Task: estimate the r2SCAN result for orthorhombic HfV2Si6 in No. 21.
Answer: N(E) within ~0.2 eV of E_F 0.283 states/eV per atom

Task: estimate the PET-OMAD-S (machine-learned potential) result for rhombohedral Mg2In3GaO8 in No. 166.
Answer: stiffness matrix element C44 54.48 GPa, ν_H 0.325, longitudinal sound velocity v_l (polycrystalline) 6.204 km/s, speed of sound (shear waves, polycrystal) 3.158 km/s and Debye characteristic temperature from elastic data 457.1 K